DFT results

[LDA (VWN)] CsCl-type MgPd (space group Pm-3m) (remark: doubtful): mean Fermi velocity = 7.907 10⁵ m/s
[DFT-LDA] NiAg3 (space group P4/mmm): mean Fermi velocity = 5.529 10⁵ m/s
[DFT-LDA] VCoCu (space group I4mm): mean Fermi velocity = 1.444 10⁵ m/s, largest spin moment on one atom = 0.000 μB
[DFT-LDA] Al2Cu (space group P-3m1, trigonal) (remark: doubtful): mean Fermi velocity = 9.375 10⁵ m/s